HSE06@PBE gives NaLiNb2O6 [R3] (+1.5% biaxial strain in the (11-20) plane) a calculated smallest direct gap of 5.967 eV.
PBE+D3(BJ) predicts that TiMo3S4Se4 [Pm] has a formation energy of -0.9 eV/atom.
optB88-vdW gives Ni2Zn2SbAs [No. 99] (-1.5% uniaxial strain along [001]) a volume of 15 Å³/atom.
PBE+D3(BJ) predicts that In2Ga2SSe3 [No. 156] has a hole mass (harmonic mean over directions) of 0.359 m_e, a shear modulus (Hill average) of 16.04 GPa, a Young's modulus (Hill average) of 40.62 GPa, an elastic constant C11 of 76.20 GPa and an elastic constant C12 of 22.81 GPa.
PBEsol gives TiBiFe2O6 [No. 146] (+2% biaxial strain in the (0001) plane, other dimensions held) a net magnetic moment of 0.0 μB/atom.
PBE+U gives KSi3VO9 [P-6c2] a lattice constant a of 6.748 Å and a lattice constant c of 9.686 Å.
PBE gives TaVO5 [No. 6] (remark: doubtful) a mean electron effective mass of 1.20 m_e.
WC gives sulvanite-type copper vanadium telluride [No. 215] a lowest optical phonon at the zone centre (negative if imaginary) of 49.63 cm⁻¹.
MACE-MPA-0 (machine-learned potential) gives HgZnAsBr [No. 160] a formation energy of -0.3 eV/atom.
PBEsol gives Fe2PtNi [Pmmm] (+1.5% biaxial strain in the (010) plane) a density of states within about 0.2 eV of the Fermi level of 0.658 states/eV per atom, a mean Fermi velocity of 3.907 10⁵ m/s, a spin polarisation near the Fermi level of -47.45 %, a largest spin moment on one atom of 2.701 μB, an energy relative to the unstrained cell of 5.332 meV/atom and a mean in-plane stress, positive in tension of 4.340 GPa.
PBE+D3(BJ) gives In3Ga5TeSe7 [No. 8] (+2.4% biaxial strain in the (100) plane) a lattice constant a of 32.95 Å, a lattice constant b of 3.994 Å, a lattice constant c of 6.925 Å, a density of 5.117 g/cm³, a mean distance to the nearest neighbour of 2.538 Å and a shortest distance from Te to its first shell of neighbours of 2.657 Å.
GFN1-xTB (tight binding) gives GeSi2C2 [No. 160] (remark: doubtful: it relaxed to a cell whose proportions differ from the given one's by over 8%) a lowest optical phonon at the zone centre (negative if imaginary) of -66.82 cm⁻¹.